Computed values

Formula; System; Functional; Remark; C_Q(¹⁷O) [MHz]
amorphous InGaZnO4 of low density (4.75 g/cm³); "O atom (bonded to 1 In, 1 Ga and 1 Zn; 3.62 Å from the defect) at interstitial H (charge -1; as H on metal; nearest metals In at 1.8 Å, Ga at 3.0 Å, Ga at 3.0 Å, In at 3.0 Å and Zn at 3.1 Å)"; LAK on r2SCAN geometries; "such values missed their lab check; a learned potential made the glass; usually not the lowest form at this charge"; -3.88